First-principles data

According to HSE06 ΔSCF on r²SCAN+rVV10 geometries, a Ru atom (bonded to 10 C) of intact adsorbed RuCp2 on HfO2(001) (monoclinic, clean surface) (areal coverage of 0.95 per square nanometer) (remark: not checked against measurements; the surface is metastable, as it has a lower form; a bond of the surface opens; less sure for a transition metal in a compound) has a core-level Ru 3d5/2 binding-energy shift (relative to Ru bonded to 10 C in gaseous RuCp2) of 0.58 eV.
According to r²SCAN + Landauer transport, Mg at the Σ11 (113)[1-10] STGB in fcc Al (on Al sites, solute coverage 7.56 atoms/nm²) (remark: this method missed its lab check on pure metals' clean boundaries; may not be converged) has a specific resistance added to the clean boundary's of 0.134 fΩ m², a specific resistance of 0.480 fΩ m², a mean electron reflection probability of 40.8 % and a Landauer conductance per area of 0.8503 ×10¹⁵ S/m².
According to r²SCAN on HSE06 geometries, a vacancy–Be defect pair (VAs–BeGa) in cubic GaAs (charge +1, spin 1/2, about Cs symmetry, nucleus: Ga with 4 As at 2.45 to 2.47 Å, 4.04 Å from the atom with the most spin) (remark: this charge is never the stable one) has a net spin on the atom (in its Voronoi cell) of 0.018 electrons.
At the rev-vdW-DF2 level, a single Ti adatom on bare TaC(100) (remark: the same calculation in r2SCAN+rVV10 missed its lab check on metal adatoms; functionals disagree on its spin) shows an adsorption energy from the free atom (negative if bound) of -3.978 eV.
At the HSE06 on r²SCAN geometries level, a Zn atom (bonded to 5 O; 2.46 Å from the defect) at interstitial H (charge +1; as a hydroxyl; nearest metals Ga at 2.2 Å, Ga at 2.4 Å, Zn at 2.5 Å, In at 3.0 Å and In at 3.0 Å) in amorphous In-Ga-Zn oxide (In:Ga:Zn = 3:2:1) (remark: such values missed their lab check; a learned potential made the glass) shows a quadrupole coupling C_Q of ⁶⁷Zn of -11.4 MHz.
According to r²SCAN+rVV10, a single Sb adatom on β-Si3N4(10-10) with 4.5 NH2 and 4.5 NH per nm² (unreacted with the surface) (remark: this method missed its lab check) has a binding energy against the free atom (positive if bound) of 0.41 eV.
At the rev-vdW-DF2 level, CH3F* → CH3* + F* on Rh(100) (remark: not checked against measurements) shows a reaction energy (each species adsorbed separately) of -0.75 eV.
According to r²SCAN+rVV10//rev-vdW-DF2, the reaction NiCp2* → Ni(cyclo[CCHCHCHCH])(Cp)* + H* on Ni/Si-terminated NiSi(111) precovered with 7.8 Ni per nm² (in-plane cell area 1.54 nm²) (remark: the same calculation in rev-vdW-DF2 missed its lab check on clean surfaces' barriers; the barrier may be far too high, as the path may not begin at the reactant's lowest pose) has an energy of the transition state relative to the gas-phase reactant of -1.98 eV.
According to binary-encounter-Bethe (BEB) theory on G0W0 levels//ωB97X-D3(BJ), gaseous TiH3(SH) (name: trihydrido(sulfanyl)titanium) (remark: not checked against measurements) has a total electron-impact ionization cross section at 100 eV of 8.99 Å², a total electron-impact ionization cross section at 200 eV of 6.93 Å², a total electron-impact ionization cross section at 500 eV of 3.99 Å² and a total electron-impact ionization cross section at 1000 eV of 2.40 Å².
According to r2SCAN, fluorine substituting for oxygen in amorphous InGaZnO4 generated with a cooling rate of 270 K/ps (defect charge +1, fluoride anion with Ga–F and In–F bonds of 1.93 and 2.14 Å, respectively) (remark: a learned potential made the glass) has a highest harmonic wavenumber of the defect's atoms, with the host held of 483 cm-1 and a Bader charge of that F of -0.80 e.
At the HSE06 level, a H–Y defect pair (H_i–Y_Zr) in zircon-type ZrSiO4 (charge -1, spin 1/2, about C1 symmetry, nucleus: O with 1 Si at 1.61 Å and 2 Zr at 2.18 to 2.20 Å, 2.2 Å from the atom with the most spin) (remark: this charge is never the stable one; the sign means little, as η is near 1) shows a quadrupole coupling eQVzz/h of ¹⁷O of -2.72 MHz and a field-gradient asymmetry η of 0.91.
According to rev-vdW-DF2 on r²SCAN+rVV10 geometries, one Mg atom on free-standing monolayer 1H-WSe2 with two neighbouring empty Se columns (remark: the same calculation in r2SCAN+rVV10 missed its lab check) has a binding energy (at its deepest site, against the free atom, positive if bound) of 1.62 eV, an energy relative to the free atom (at the transition state for passing through) of 0.12 eV, an energy relative to an adatom on the pristine sheet (at its deepest site) of -1.36 eV and an energy relative to an adatom on the pristine sheet (at the transition state for passing through) of 0.37 eV.